Crystal & Case & Theory & Remark & Result \\
\hline
bare rutile SnO2(110) & ordered monolayer of the phosphonic acid C2H7O3P (R-PO(OH)2 → RPO3H* + H*, R = ethyl, H* on a surface anion), 2.33 molecules per nm², 1 per cell & r²SCAN+rVV10 on rev-vdW-DF2 geometries & this kind of calculation missed its lab check; sensitive to the slab's thickness; such changes were mostly too negative; protons moved, so the layer isn't quite the equation's product & change in work function on coating (the step in the vacuum level, with no band bending) -1.41 eV \\
clean Al(111) & ordered monolayer of the phosphonic acid C10H6F17O3P (R-PO(OH)2 → RPO3* + H2, R = 1H,1H,2H,2H-perfluorodecyl), 2.9 molecules/nm², 1 per cell & BEEF-vdW on rev-vdW-DF2 geometries & this kind of calculation missed its lab check; such changes were mostly too negative; a thicker slab binds a little more weakly & change in work function on coating 0.90 eV \\
bare hexagonal La2O3(0001) & ordered monolayer of the carboxylic acid C13H26O2 (R-COOH → RCOO* + H*, R = dodecyl, H* on a surface anion), 4.99 molecules per nm², 2 per cell & r²SCAN+rVV10 on rev-vdW-DF2 geometries & this kind of calculation missed its lab check; such changes were mostly too negative; includes a rearrangement of the surface & change in work function on coating (the step in the vacuum level, with no band bending) -0.35 eV \\
clean wurtzite ZnO(10$\bar{1}$0) & ordered monolayer of the amine C8H19N (R-NH2 → RNH2*, R = octyl), 3.98 molecules/nm², 2 per cell & rev-vdW-DF2 & this kind of calculation missed its lab check; such changes were mostly too negative & change in work function on coating (the step in the vacuum level, with no band bending) -2.47 eV \\
clean Ta(110) & ordered monolayer of the thiol C11H24S (R-SH → RS* + ½ H2, R = undecyl), 4.35 molecules/nm², 1 per cell & BEEF-vdW on rev-vdW-DF2 geometries & this kind of calculation missed its lab check; such changes were mostly too negative & change in work function on coating -2.27 eV \\
bare Pt(111) & ordered monolayer of the sulfonic acid C4H10O3S (R-SO3H → RSO3* + ½ H2, R = butyl), 5 molecules per nm², 1 per cell & BEEF-vdW on rev-vdW-DF2 geometries & this kind of calculation missed its lab check; such changes were mostly too negative; includes a rearrangement of the surface & change in work function on coating -2.27 eV \\
Si(111), with one OH on each top Si atom & ordered monolayer of the aminosilane C10H17NSi (O-H* + R-SiMe2(NMe2) → O-SiMe2R* + HNMe2, R = phenyl), 2.23 molecules/nm², 2 per cell & r²SCAN+rVV10 on rev-vdW-DF2 geometries & this kind of calculation missed its lab check; such changes were mostly too negative & change in work function on coating (the step in the vacuum level, with no band bending) -0.31 eV \\
clean Co(0001) & ordered monolayer of the sulfonic acid C6H6O3S (R-SO3H → RSO3* + ½ H2, R = phenyl), 3.17 molecules/nm², 1 per cell & r²SCAN+rVV10 on rev-vdW-DF2 geometries & this kind of calculation missed its lab check; such changes were mostly too negative & change in work function on coating -0.65 eV \\
bare NiAl(110) & ordered monolayer of the amine C12H27N (R-NH2 → RNH2*, R = dodecyl), 4.33 molecules per nm², 1 per cell & BEEF-vdW on rev-vdW-DF2 geometries & this kind of calculation missed its lab check; such changes were mostly too negative & change in work function on coating -2.90 eV \\
pristine anatase TiO$_2$(101) & ordered monolayer of the thiol C11H25NS (R-SH → RS* + H*, R = 11-aminoundecyl, H* on a surface anion), 5.17 molecules/nm², 2 per cell & rev-vdW-DF2 & this kind of calculation missed its lab check; such changes were mostly too negative; protons moved, so the layer isn't quite the equation's product & change in work function on coating (the step in the vacuum level, with no band bending) -1.21 eV \\
clean (1$\bar{1}$02) facet of α-phase Al$_2$O$_3$ & ordered monolayer of the amine C18H39N (R-NH2 → RNH2*, R = octadecyl), 2.74 molecules/nm², 2 per cell & r²SCAN+rVV10 on rev-vdW-DF2 geometries & this kind of calculation missed its lab check; such changes were mostly too negative & change in work function on coating (the step in the vacuum level, with no band bending) -1.84 eV \\
clean Cu(100) & ordered monolayer of the phosphonic acid C6H2F5O3P (R-PO(OH)2 → RPO3H* + ½ H2, R = pentafluorophenyl), 2.63 molecules/nm², 1 per cell & BEEF-vdW on rev-vdW-DF2 geometries & this kind of calculation missed its lab check; such changes were mostly too negative & change in work function on coating 0.02 eV \\
bare CoSi2(111), ending in a Si-Co-Si trilayer & ordered monolayer of the phosphonic acid C18H39O3P (R-PO(OH)2 → RPO3H* + ½ H2, R = octadecyl), 3.28 molecules per nm², 2 per cell & rev-vdW-DF2 & this kind of calculation missed its lab check; such changes were mostly too negative & change in work function on coating -1.20 eV \\
($\bar{1}$11) face of bare monoclinic ZrO$_2$ & ordered monolayer of the carboxylic acid C12H24O2 (R-COOH → RCOO* + H*, R = undecyl, H* on a surface anion), 4.51 molecules/nm², 2 per cell & rev-vdW-DF2 & this kind of calculation missed its lab check; such changes were mostly too negative & change in work function on coating (the step in the vacuum level, with no band bending) -1.25 eV \\
bare Ni(111) & ordered monolayer of the phosphonic acid C10H6F17O3P (R-PO(OH)2 → RPO3H* + ½ H2, R = 1H,1H,2H,2H-perfluorodecyl), 2.4 molecules per nm², 1 per cell & r²SCAN+rVV10 on rev-vdW-DF2 geometries & this kind of calculation missed its lab check; such changes were mostly too negative & change in work function on coating 0.22 eV \\